RPA@PBEsol gives Au1 V1 in Pm-3m, cubic (remark: doubtful: it includes the strain energy of another functional's geometry) a total energy with respect to the P21/m structure of 126.4 meV per atom.

hybrid DFT (HSE06) gives indium sesquiselenide (In2Se3) in R-3m, rhombohedral (at 2 GPa) (remark: doubtful) a D(E) averaged from about 0.2 eV below to about 0.2 eV above EF of 0.680 states/eV per atom.

MACE-MPA-0 (machine-learned potential) gives Au1 I1 O2 Sr2 in R-3m, rhombohedral an elastic stiffness coefficient c44 of 11.11 GPa, a Poisson's ratio from the Hill-averaged bulk and shear moduli of 0.336, a speed of sound (longitudinal, polycrystalline) of 3.222 km s⁻¹, a polycrystalline transverse sound velocity of 1.602 km s⁻¹ and a ΘD (elastic) of 181.7 K.

DFT (r2SCAN) predicts that As4 La1 Sc3 in Cmmm, orthorhombic (constrained to the LaY3As4 lattice) has a D(E) averaged from about 0.2 eV below to about 0.2 eV above EF of 0.080 states/eV per atom.

DFT (r2SCAN) gives L12 Pt3Ag (+0.5% axial strain in the [110] direction) (remark: doubtful) a D(E) averaged from about 0.2 eV below to about 0.2 eV above EF of 0.892 states/eV per atom.

DFT-LDA gives Cd1 Mo1 N2 in P63mc, hexagonal (constrained to the ZnMoN2 lattice) a theoretical VBM–CBM gap of 0.00 eV.

SCAN gives omega-molybdenum a D(E) averaged from about 0.2 eV below to about 0.2 eV above EF of 1.288 states/eV per atom and an average Fermi velocity of 4.143 10⁵ m/s.

DFT (PBEsol) gives CrRh3 in Pm-3m (+2% biaxial strain in the (001) plane) a theoretical VBM–CBM gap of 0.00 eV.

hybrid DFT (HSE06) gives Ce1 O4 W1 in C2/c, monoclinic (remark: doubtful: it includes the strain energy of another functional's geometry) a formation energy of -2.81 eV per atom.

PET-OMAD-S+D3(BJ) (machine-learned potential) gives Al5 As2 Ga1 P4 in Cm, monoclinic a B0 of 82 GPa.

OFR2 gives Ga2 Ir1 in Fm-3m, cubic a formation energy of -0.40 eV per atom.

DFT (PBEsol) gives Lu2FeO4 in I4/mmm (on the lattice of La2FeO4) a net spin moment of 0.44 μ_B/atom.